DFT results

According to r²SCAN, V5MoRu4 (P4/mmm) has an incompressibility of 264 GPa.